{"formula": "near-interface carbon interstitial in SiO₂/4H-SiC(11̄00)", "case": "0.6 Å into the amorphous SiO2 from interface 2, bonded to 1 C + 1 O at charge +2, bonded to 1 C + 2 Si at charge -2", "xc": "HSE", "remark": "one site in one model; this method missed its lab check", "vertical charge transition level (charge 0 to -1) above the valence-band maximum of 4H-SiC [eV]": 3.63, "energy gained by relaxing the defect in charge state -1 from the geometry of charge state 0 [eV]": 0.69, "vertical charge transition level (charge -1 to 0) above the valence-band maximum of 4H-SiC [eV]": 1.93, "energy gained by relaxing the defect in charge state 0 from the geometry of charge state -1 [eV]": 1.00, "mass-weighted distortion ΔQ (0/-1) [amu^½ Å]": 2.9}